DFT results

Crystal, Symmetry, System, Method, Remark, Result
hafnon (hafnium silicate), -, "V(Hf)-V(O) complex, in its lowest form at each charge", DD-r²SCAN, not checked against measurements, (−2/−3) CTL above the VBM 5.42 eV; pressure coefficient of the (-2/-3) charge transition level with respect to the valence band edge -5 meV/GPa; ∂(E_CBM − ε(-2/-3))/∂P 29 meV/GPa
4H-silicon carbide, -, "point defect K(C), on the 2b site with 4 Si neighbours at a mean 1.88 Å", G0W0 from r²SCAN + r²SCAN relaxation energies, a lower state may be missing; an unsure finite-size correction; the host's gap may be too narrow; not converged with the cell's size; not checked against measurements, (+5/+4) CTL above the VBM 0.48 eV
Co_ad on free-standing ML 2H-WSe₂, -, -, rev-vdW-DF2, such values missed their lab check, (+1/0) CTL above the VBM 0.20 eV; (+1/0) CTL below the CBM 1.40 eV; vacuum-aligned ε(+1/0) -5.11 eV; (0/−1) CTL above the VBM 1.22 eV; (0/−1) CTL below the CBM 0.38 eV; vacuum-aligned ε(0/-1) -4.10 eV
Co_ad on free-standing ML 2H-MoTe₂, -, -, r²SCAN+rVV10 + spin-orbit coupling, the same atoms are lower as another defect; such values missed their lab check, (+1/0) CTL above the VBM 0.41 eV; (+1/0) CTL below the CBM 0.62 eV; vacuum-aligned ε(+1/0) -4.53 eV; (0/−1) CTL above the VBM 1.16 eV; (0/−1) CTL below the CBM -0.13 eV; vacuum-aligned ε(0/-1) -3.78 eV
zinc-blende SiGe, F-43m, "Rh on Si's site, an ordered alloy, in its lowest form at each charge", DFT-HSE06, the same atoms are lower as another defect; not checked against measurements, (+1/0) CTL above the VBM 0.50 eV; pressure coefficient of the (+1/0) charge transition level with respect to the valence band edge -2 meV/GPa; ∂(E_CBM − ε(+1/0))/∂P -16 meV/GPa
Sc atom dissolved interstitially in amorphous SiO₂, -, mean over cells' lowest sites, DFT-r2SCAN, not checked against measurements; a learned potential made the glass, (+3/+2) CTL above the VBM 1.70 eV; (+2/+1) CTL above the VBM 2.18 eV; (+1/0) CTL above the VBM 4.51 eV
2H-tungsten disulfide, -, point defect Fe(W), r²SCAN+rVV10 with HSE06 band edges, less sure for a partly filled d or f shell; this method missed its lab check, (0/−1) CTL above the VBM 0.70 eV; (0/−1) CTL below the CBM 0.88 eV
wurtzite GaN, P63mc, "vacancy of Ga next to a vacancy of N, net spin 1 μB at charge -1 and 0 μB at charge -2", DFT-r2SCAN, this method missed its lab check, (−1/−2) CTL above the VBM 1.34 eV; (−1/−2) CTL below the CBM 1.03 eV
ordered Hf₀.₅Zr₀.₅O₂, P1̄, "point defect Cu(Zr), an ordered alloy", G0W0 from r²SCAN + r²SCAN relaxation energies, less sure for a partly filled d or f shell; the carriers may be the host's own; a charge may not be stable; the host's gap may be too narrow; not converged with the cell's size; not checked against measurements, (+3/+2) CTL above the VBM 0.26 eV
normal spinel magnesium aluminate, -, point defect B(Al), r²SCAN with HSE06 band edges + a polaron self-interaction correction, the host's gap may be too narrow; the carriers probably lie mostly on the host's atoms, (+1/0) CTL above the VBM 2.06 eV; (+1/0) CTL below the CBM 5.12 eV
monoclinic hafnia, P2₁/c, "point defect Zr(Hf), net spin 0 μB at charge 0 and 1 μB at charge -1", DFT-r2SCAN, one charge would lose its carrier to a band; this method missed its lab check, (0/−1) CTL above the VBM 4.71 eV; (0/−1) CTL below the CBM -0.13 eV
"added Ni atom in organosilicate glass (SiCOH), methyl-to-silicon ratio 2:3", -, mean over cells' lowest sites, r²SCAN+rVV10 on r²SCAN geometries, not checked against measurements; the glass is a bond-switching model, (+2/+1) CTL above the VBM 1.14 eV; (+1/0) CTL above the VBM 3.40 eV; (0/−1) CTL above the VBM 5.21 eV
β-silicon nitride, P6₃/m, "point defect Br(N), on the 2c site with 3 Si neighbours at a mean 1.73 Å", DFT-HSE06, the host's gap may be too narrow, (+2/+1) CTL above the VBM 2.44 eV; (+2/+1) CTL below the CBM 3.33 eV; (+1/0) CTL above the VBM 3.02 eV; (+1/0) CTL below the CBM 2.75 eV
ZnTe, F-43m, interstitial Co, DFT-HSE06, "a lower state may be missing; spin-orbit coupling matters here, and is left out; less sure for a partly filled d or f shell; a charge may not be stable; this method missed its lab check", (+1/0) CTL above the VBM 2.24 eV; (+1/0) CTL below the CBM 0.09 eV; (0/−1) CTL above the VBM 2.24 eV; (0/−1) CTL below the CBM 0.08 eV
Ga substitutional at the S site of freestanding single-layer 2H-MoS₂, -, -, r²SCAN+rVV10, such values missed their lab check, (+1/0) CTL above the VBM 0.46 eV; (+1/0) CTL below the CBM 1.31 eV; vacuum-aligned ε(+1/0) -5.70 eV; (0/−1) CTL above the VBM 1.43 eV; (0/−1) CTL below the CBM 0.34 eV; vacuum-aligned ε(0/-1) -4.73 eV
indium gallium zinc oxide, R3m, point defect Au(In), DFT-HSE06, "spin-orbit coupling matters here, and is left out; less sure for a partly filled d or f shell; the host's gap may be too narrow", (0/−1) CTL above the VBM 2.80 eV; (0/−1) CTL below the CBM 0.23 eV